{"compound": "near-interfacial V_O defect with one N atom added, a-SiO2 on a-InGaZnO4", "system": "6.4 Å into the amorphous InGaZnO4 from interface 1", "method": "r²SCAN", "remark": "one site in one model; not checked against measurements", "dissociation energy for release of a free N atom, defect charge q = 0 in both initial and final states [eV]": 4.07}
{"compound": "amorphous In-Ga-Zn oxide (In:Ga:Zn = 1:3:6)", "system": "Zn atom (neighbours O at 1.89, 2.06 and 2.07 Å; nearest metal Zn at 2.64 Å; 1.95 Å from the defect) with the most spin in its sphere at an O vacancy (charge +1; the missing O was bonded to 4 Zn; nearest metals Zn at 1.9 Å, Zn at 2.0 Å, Zn at 2.8 Å, Zn at 2.9 Å and Zn at 3.2 Å)", "method": "r²SCAN", "remark": "a learned potential made the glass; this form is never the stable one in HSE06", "spin-up minus spin-down s-electron count in the atomic PAW sphere [electrons]": 0.083, "α minus β p-electron population in the atom's PAW sphere [electrons]": 0.060, "n_d↑ − n_d↓ in the atom's PAW sphere [electrons]": 0.002}
{"compound": "a-InZnO (In:Zn = 1:2)", "system": "O atom (bonded to 4 In; 3.11 Å from the defect) at interstitial H (charge -1; as a hydroxyl; nearest metals In at 2.6 Å, Zn at 2.7 Å, In at 2.8 Å, Zn at 2.8 Å and Zn at 2.9 Å)", "method": "LAK on r2SCAN geometries", "remark": "such values missed their lab check; a learned potential made the glass; metals trap two of the electrons, and in HSE06 such forms are almost never as stable as charge +1; includes a lasting rearrangement of the glass", "¹⁷O quadrupolar coupling constant C_Q [MHz]": -1.90}
{"compound": "ordered Hf0.5Zr0.5O2", "space_group": "#7", "system": "Hf-site W (WHf), an ordered alloy, in its lowest form at each charge", "method": "HSE", "remark": "the supercell may bias an open shell's anisotropy; not checked against measurements", "(+1/0) charge transition level above the VBM at -1.5% hydrostatic volume change [eV]": 3.501, "(+1/0) charge transition level above the VBM at +1.5% hydrostatic volume change [eV]": 3.427, "Fermi level above E_V at which the stable charge state changes between +1 and 0, with -2% biaxial strain in the (001) plane [eV]": 3.533, "ε(+1/0) − E_VBM under [100] uniaxial stress at -1% strain [eV]": 3.437, "ε(+1/0) − E_VBM under [100] uniaxial stress at +1% strain [eV]": 3.479}
{"compound": "a Si dangling bond (backed by two Si and one O) near the interface of La-doped HfO2/SiO2 on Si(001)", "system": "0.5 Å into the Si from interface 1, the upper (001) face of Si against SiO2, Fermi level at the VBM of Si, against H2 molecules", "method": "r²SCAN", "remark": "one site in one model; not checked against measurements", "E_form(q = +1) with respect to the H-passivated site [eV]": 1.38, "E_form(q = 0) with respect to the H-passivated site [eV]": 1.32, "E_form(q = -1) with respect to the H-passivated site [eV]": 2.18}
{"compound": "MoS2", "space_group": "#194", "system": "cleavage along the (0001) plane, 2H polytype, cut between atomic planes 3.10 Å apart, with S outermost on both sides", "method": "r2SCAN+rVV10", "remark": "not checked against measurements", "relaxed W_sep (1×1 cell, total for the two surfaces) [J/m2]": 0.396, "rigid W_sep (both faces together, unrelaxed) [J/m2]": 0.396, "critical cleavage stress σ_c for rigid separation [GPa]": 1.85, "separation δ at maximum traction [Å]": 0.64}
{"compound": "amorphous Al2O3 with 7.2 OH per nm²", "system": "reaction [C2H3O2]* + AlMe3 → Me* + [C2H3O2]AlMe2* (AlMe3 = trimethylaluminium) at a full inhibitor layer of acetic acid (bound by AcOH + OH* → C2H3O2* + H2O; 5.4 per nm²), less one molecule per cell,, 1.11 nm² cell", "method": "rev-vdW-DF2//r2SCAN+rVV10", "remark": "not checked against measurements; one patch of a glass that a learned potential made; the reference layer relaxed to a lower form; the slab has a lower form", "transition-state energy relative to the separated reactants [eV]": 0.55, "activation barrier from the adsorbed state [eV]": 1.80}
{"compound": "the reaction Al(CH3CH(CH2)CH3)(Cp)* → Al(Cp)* + CH3CH(CH2)CH3* on Al/Ni-terminated NiAl(110)", "method": "RPBE//rev-vdW-DF2", "E_a from the adsorbed reactant [eV]": 0.45}
{"compound": "gaseous SiHCl", "system": "name: chlorosilylene", "method": "CCSD(T)//ωB97X-D3(BJ)", "remark": "not checked against measurements", "electron affinity at the fixed neutral geometry [eV]": 0.96, "anion vertical electron detachment energy (VEDE) [eV]": 1.27}
{"compound": "Si–Si cleavage through HF-assisted water attack on Si(SiH3)(OH)2-SiH3 (a molecular model of silicon) in aqueous solution", "system": "3 further explicit waters, etchant at 1 mol/L, an alternative to the lowest path found, associative path", "method": "LC-ωPBE-D3(BJ)/SMD//B3LYP-D4", "remark": "this method missed its lab check", "maximum Gibbs energy rise from the reactants or any minimum to a later transition state at 25 °C [kJ mol⁻¹]": 116.3}
{"compound": "m-HfO2", "system": "W-O pair (W_Hf–O_i), in its lowest form at each charge", "method": "HSE", "remark": "the supercell may bias an open shell's anisotropy; not checked against measurements", "algebraically smallest eigenvalue of P_ij, the elastic dipole tensor, in the -1 charge state with E_F at the valence-band edge (positive if the crystal expands) [eV]": -10.2, "intermediate principal value of the elastic dipole tensor (positive = expansive) for charge state -1, Fermi level at the VBM [eV]": -4.5, "highest elastic dipole principal value for the defect with charge -1, Fermi level at the top of the valence band (expansion positive) [eV]": 0.8}
{"compound": "gas-phase dissociation Se(SiMe3)F⁻ (rearranged) → Se(SiMe3)⁻ + F", "method": "ωB97M-V//ωB97X-D3(BJ)", "remark": "not checked against measurements", "ΔE_diss(0 K) [eV]": 2.96}
{"compound": "N-vacancy defect near the interface between Si3N4 and Si(001)", "system": "3.2 Å into the amorphous Si3N4 from interface 1, at a site bonded to 3 Si", "method": "HSE", "remark": "one site in one model; a metastable level; this method missed its lab check", "Fermi energy relative to the Si VBM at which charge states +1 and 0 are equally stable [eV]": 0.68, "E_C − E_t (+1/0, Si) [eV]": 0.45, "defect level (+1/0) above E_V of a-Si3N4 [eV]": 2.12, "depth of the (+1/0) defect level below the conduction band edge of amorphous Si3N4 [eV]": 2.33}
{"compound": "amorphous Ga-Zn oxide (Ga:Zn = 2:1)", "system": "O atom (bonded to 2 Ga and 2 Zn at 1.83 to 2.49 Å), defect-free, quenched sample 2", "method": "HSE06 on r2SCAN geometries", "remark": "such values missed their lab check; a learned potential made the glass", "¹⁷O quadrupolar coupling constant C_Q [MHz]": -4.10}
{"compound": "gas-phase ion-pair formation e⁻ + SeCl(OMe) → SeCl⁻ + OCH3⁺ (rearranged) + e⁻", "method": "ωB97M-V//ωB97X-D3(BJ)", "remark": "not checked against measurements", "thermochemical onset at 0 K [eV]": 7.03}
{"compound": "adsorbate-free Au(111) surface", "system": "ordered monolayer of the carboxylic acid C19H38O2 (R-COOH → RCOO* + ½ H2, R = octadecyl), 4.58 molecules per nm², 1 per cell", "method": "optB88-vdW on rev-vdW-DF2 geometries", "remark": "not checked against measurements; noisy by about 0.05 eV; without the herringbone reconstruction", "Φ_bare [eV]": 5.46}
{"compound": "Al_Zr in a stack of (010)-oriented m-ZrO2 between (001)-oriented TiN electrodes", "system": "10.7 Å from the electrode's outer plane at interface 2, in the monoclinic ZrO2, at a site bonded to 7 O, 9.2×10¹³ per cm²", "method": "r²SCAN", "remark": "one site in one model", "defect charge state q at the Fermi level of the electrode [e]": -1, "electron transfer to the electrode from the defect (QTAIM/Bader), number of electrons": -0.32, "net Bader charge of the Al atom [e]": 2.60, "nearest-neighbor distance of the Al atom, to O [Å]": 1.89}
{"compound": "cubic BAs", "space_group": "F-43m", "system": "W on B's site, charge -1, W relaxed off the site, like an interstitial beside a vacancy", "method": "r²SCAN", "remark": "rough, as its electronic state depends on the k-points", "W self-force constant along the softest principal axis [eV/Å²]": 26.5, "on-site force constant of W along the intermediate principal axis [eV/Å²]": 27.8, "on-site force constant of W along the stiffest direction [eV/Å²]": 30.1}
{"compound": "reaction Ta(N(CH3)2)2* + H* → Ta(N(CH3)2)* + HN(CH3)2* on N-terminated ε-TaN(10-11)", "method": "rev-vdW-DF2", "remark": "this method puts whole depositions too far uphill", "ΔE_rxn (species adsorbed separately) [eV]": 1.04}
{"compound": "bare Ru(0001)", "system": "C atom (bonded to 3 H and N; one of 8 alike) of intact adsorbed Ta(NMe2)5, coverage 0.99 per nm²", "method": "PBEsol ΔSCF on r2SCAN+rVV10 geometries", "remark": "its lab check passed, but had no case like this; at best metastable, as a reacted form is lower", "C 1s binding energy (referenced to the Fermi level, calibrated to one measured line) [eV]": 285.38}
{"compound": "O-vacancy defect near the interface between Si4O5N2 and Si(001)", "system": "4.7 Å into the amorphous Si4O5N2 from interface 1, total charge 0, reaction: among the atoms of Si-Si + a free H atom, a step that forms Si-H", "method": "r²SCAN", "remark": "one path at one site in one model; not checked against measurements", "energy of the final state relative to the neutral site alone and a free H atom [eV]": -3.15}
{"compound": "adsorbate-free W(100)", "system": "one impact of a neutral 25 eV He atom, incident along the normal, on a line that passes 1.19 Å from W at the top and 1.11 Å from W 1.5 Å below the top, slab at 0 K", "method": "r2SCAN molecular dynamics", "remark": "one trajectory, not a mean", "deepest penetration of the helium projectile beneath the uppermost slab atom (negative if it stays above that atom) [Å]": 0.70, "closest-approach distance r_min of the projectile to any tungsten atom [Å]": 1.05, "maximum E_recoil over all W atoms of the slab [eV]": 1.35}
{"compound": "tetragonal P42/nmc HfO2 with Mg substituting 6.25% of the cation sites and charge-compensating vacancies on 3.12% of the O sites", "system": "clamped to the polar phase's (001) plane at +2% biaxial strain, in its own lowest orientation, one quasi-random Hf30Mg2O62 cell", "method": "r2SCAN+rVV10", "remark": "not checked against measurements; the tetragonal cell is distorted, and is tetragonal only on average", "tr(ε_∞)/3": 4.55}
{"compound": "the product complex of the gas-phase reaction C6H5NH2 + Si(OCH3)(OSiH3)3 → Si(OH)(OSiH3)3 + C6H5NHCH3", "system": "singlet; second reactant: a molecular model of a methoxy group; surface modeled: silica", "method": "r2SCAN-D4//ωB97X-D3(BJ)", "remark": "not checked against measurements", "enthalpy change from the free reactants at 298 K [kJ mol⁻¹]": -70.0}
{"compound": "Mo(110) (bare) against a-Si3N4 terminated by NH2 at 4.3 per nm² and NH at 4.3 per nm²", "system": "initial uptake of MoCl5 after the inhibitor ethanol (100 Pa; a layer with a one-molecule gap in each cell wherever it stays), precursor at 10 Pa", "method": "transition-state theory on rev-vdW-DF2//r2SCAN+rVV10 (no better than guessing on published processes)", "remark": "this method missed its lab check on sticking probabilities; first steps on ideal surfaces, not a film's selectivity; one patch of a glass that a learned potential made; the slab has a lower form; this approach missed its lab check on selectivity; uptake on Mo(110) is rough; uptake on Si3N4 is rough", "base-10 logarithm of the uptake rate on Mo(110) relative to Si3N4 at 250 °C": 0.0, "base-10 logarithm of the uptake rate on Mo(110) relative to Si3N4 at 400 °C": 0.5}
{"compound": "clean CoSi2(111) surface with Si–Co–Si trilayer termination", "system": "C atom (in CF2; bonded to 2 F, and to Si and Co of the surface) of reacted CF3 (split into CF2 (on Co and Si) and F (on Si)), coverage 0.91 per nm²", "method": "r2SCAN ΔSCF on r2SCAN+rVV10 geometries", "remark": "not checked against measurements; other products may be lower", "XPS chemical shift of C 1s vs. C bonded to 4 H in CH4(g) (adsorbate-free surface work function added) [eV]": 0.99, "initial-state C 1s binding energy shift (vs. C bound to 4 H in gaseous CH4, work function of the adsorbate-free surface added) [eV]": 5.86, "core-hole relaxation component of the carbon 1s binding energy shift relative to C bonded to 4 H in an isolated CH4 molecule, vacuum-aligned by adding the work function of the adsorbate-free slab [eV]": -4.87}
{"compound": "AlRu", "space_group": "#221", "system": "in shear on (110) along [001], other stresses relaxed", "method": "r²SCAN", "remark": "run without spin, though a magnetic state lies lower at the highest stress", "stored elastic energy under 1.4% shear deformation [meV per atom]": 1.1, "stored elastic energy under 3.5% shear deformation [meV per atom]": 6.7, "stored elastic energy under 7% shear deformation [meV per atom]": 26.6, "stored elastic energy under 10.5% shear deformation [meV per atom]": 58.2, "stored elastic energy under 14% shear deformation [meV per atom]": 99.5, "stored elastic energy under 17.5% shear deformation [meV per atom]": 147.6}
{"compound": "gaseous AlH3(C2H4)", "system": "name: (ethylene)trihydridoaluminium", "method": "binary-encounter-Bethe (BEB) theory on Hartree-Fock orbitals with an ωB97M-V threshold", "remark": "not checked against measurements", "total electron-impact ionization cross section Q_ion(100 eV) [Å²]": 9.06, "total electron-impact ionization cross section Q_ion(200 eV) [Å²]": 6.82, "total electron-impact ionization cross section Q_ion(500 eV) [Å²]": 3.85, "total electron-impact ionization cross section Q_ion(1000 eV) [Å²]": 2.30}
{"compound": "PtSi", "space_group": "Pnma", "system": "(001) surface, outer planes as cut: Si/Pt/Pt/Si at depths of 0.0/0.7/1.3/2.0 Å, axes: 5.7 × 3.6 × 6.0 Å", "method": "RPBE//rev-vdW-DF2", "remark": "not checked against measurements", "E_vac − E_F [eV]": 4.7, "expt.": "PtSi (Pnma): work function 5.4 eV (300 K)"}
{"compound": "amorphous indium gallium zinc oxide with an atomic ratio of In:Ga:Zn = 1:1:4", "system": "O atom (bonded to 1 In and 3 Zn; 3.17 Å from the defect) at an O vacancy holding one H (charge -1; as H on metal; the missing O was bonded to 1 In, 1 Ga and 2 Zn; nearest metals Zn at 1.6 Å, In at 1.6 Å, Zn at 2.1 Å, Zn at 2.4 Å and Ga at 2.9 Å)", "method": "r²SCAN", "remark": "not checked against measurements; a learned potential made the glass; it may ionize in a larger cell; metals trap two of the electrons, and in HSE06 such forms are almost never as stable as charge +1; without the cell's charged background, about 0.2 eV higher per unit of positive charge; with the core hole its sign may differ", "initial-state oxygen 1s core-electron binding energy minus its mean value in the film without defects [eV]": -0.03, "O 1s BE shift (initial state only, same atom, defective minus pristine) [eV]": 0.13}
{"compound": "Σ3 (112)[1-10] symmetric tilt grain boundary in fcc Al", "method": "r²SCAN", "distance from the center of the largest interstitial hole to the nearest nucleus [Å]": 2.20}
{"compound": "the gas-phase dissociative ionization e⁻ + FeCp(SiH3)(CO)2 → Fe(SiH3)(CO)2⁺ + Cp + 2 e⁻", "method": "ωB97M-V//ωB97X-D3(BJ)", "remark": "not checked against measurements; the double hybrid and the other functionals disagree; spin-contaminated", "thermochemical onset at 0 K [eV]": 11.24}